| crystal | symmetry | system | measured | method | remark | ionisation energy [eV] |
|---|---|---|---|---|---|---|
| Bi1 Sb1 Te3 | C2/m, No. 12 | freestanding sheet, thickness 1 layer | - | PBE+D3(BJ) | - | 5.10 |
| wurtzite zinc oxide | - | (11$\bar{2}$0) slab, d$_{slab}$ = 6.6 Å | ZnO (P63mc): ionisation energy 7.47 eV (valence band maximum relative to vacuum) | HSE06@PBE | - | 7.62 |
| Nb2 S5 | Pmmn, No. 59 | freestanding sheet, thickness 1 layer | - | r2SCAN+D3(BJ) | - | 6.86 |
| C2 Si1 Sn1 | R3m, No. 160 | (11$\bar{2}$0) slab, d$_{slab}$ = 8.3 Å | - | DFT-LDA | - | 5.07 |
| tantala | Cmmm, No. 65 | (010) slab, d$_{slab}$ = 6.4 Å | - | DFT (PBEsol) | - | 5.63 |
| As1 Ge1 P1 Zn1 | R3m, No. 160 | (11$\bar{2}$0) slab, d$_{slab}$ = 7.8 Å | - | DFT-LDA | - | 5.26 |
| Se1 Te1 | C2, No. 5 | (100) slab, d$_{slab}$ = 16.7 Å | - | DFT (PBE) | - | 5.18 |
| wurtzite magnesium telluride | - | (11$\bar{2}$0) slab, d$_{slab}$ = 9.1 Å | - | DFT (PBEsol) | - | 5.95 |
| boron nitride | P$\bar{6}$m2, No. 187 | freestanding sheet, thickness of 3 layers | - | r2SCAN+rVV10 | - | 6.01 |
| Ba1 Bi1 Br1 O2 | I4mm, No. 107 | (100) slab, d$_{slab}$ = 8.1 Å | - | HSE06 hybrid DFT | - | 5.54 |
| In2 S1 Se1 | Cm, No. 8 | freestanding sheet, thickness of 2 layers | - | r2SCAN+rVV10 | - | 6.12 |
| copper iodide | P3m1, No. 156 | freestanding sheet, thickness of 2 layers | CuI (F-43m): ionisation energy 6 eV (photoemission threshold) | PBEsol+D3(BJ) | - | 4.73 |
| InAs | - | (110) film, about 11 Å thick | - | DFT (PBE) | - | 4.83 |
| α-lithium aluminum oxide | R$\bar{3}$m, No. 166 | (11$\bar{2}$0) slab, d$_{slab}$ = 14.0 Å | - | PBE+D3(BJ) | - | 5.82 |
| InGa2AlP4 | Cm | (010) surface, 4.0 Å film | - | DFT (PBE) | - | 5.66 |
| beta-GaS | P63/mmc | sheet, 1 layer | GaS (P63/mmc): ionisation energy 6.5 eV | DFT (PBE) | - | 6.28 |
| Cd2Hg2ZnS5 | Imm2 | (100) surface, 6.1 Å film | - | DFT (PBEsol) | - | 5.65 |
| matlockite-type BaFI | - | (100) slab, d$_{slab}$ = 11.5 Å | - | DFT (PBE) | - | 4.95 |
| Ga3PAs2 | Imm2 | (100) surface, 8.0 Å film | - | r2SCAN+D3(BJ)-ATM | - | 5.35 |
| 3C-SiC | F-43m | (110) surface, 20.1 Å film, hydrogen-capped | - | r2SCAN meta-GGA | - | 5.26 |
| Ga5As4Sb | R3m | (11-20) surface, 8.1 Å film | - | WC | - | 4.81 |
| Al1 As1 In1 P1 | R3m, No. 160 | (11$\bar{2}$0) slab, d$_{slab}$ = 8.1 Å | - | DFT-LDA | - | 5.54 |
| As2 In3 P1 | P3m1, No. 156 | (11$\bar{2}$0) slab, d$_{slab}$ = 8.5 Å | - | HSE06 hybrid DFT | - | 5.42 |
| Al4 N3 P1 | P3m1, No. 156 | (11$\bar{2}$0) slab, d$_{slab}$ = 4.9 Å | - | r2SCAN meta-GGA | - | 5.23 |
| As1 K1 Sn1 | P6$_3$mc, No. 186 | (10$\bar{1}$0) slab, d$_{slab}$ = 3.6 Å | - | r2SCAN meta-GGA | - | 4.36 |
| Al2 N1 P1 | P3m1, No. 156 | (11$\bar{2}$0) slab, d$_{slab}$ = 3.5 Å | - | DFT (PBE) | - | 5.69 |
| Bi1 Sb1 Se1 Te2 | R3m, No. 160 | freestanding sheet, thickness of 2 layers | - | PBE+D3(BJ) | doubtful | 4.96 |
| PbSeO3 | P21/m | (001) surface, 6.4 Å film | - | DFT-LDA | - | 6.15 |
| As5 Ga4 In1 | Imm2, No. 44 | (100) slab, d$_{slab}$ = 4.1 Å | - | WC | - | 5.26 |
| rock-salt aluminum nitride | - | (001) slab, d$_{slab}$ = 6.1 Å | AlN (P63mc): ionisation energy 9.5 eV (air-exposed epitaxial film, unchanged after sputter and anneal, synchrotron ARUPS) | DFT (PBE) | - | 4.89 |
| Mo2STe3 | Pmc21 | sheet, 1 layer | - | HSE06@PBE | doubtful | 4.88 |
| tetragonal silicon disulfide | I$\bar{4}$2d, No. 122 | (110) slab, d$_{slab}$ = 9.7 Å | - | DFT-LDA | - | 6.87 |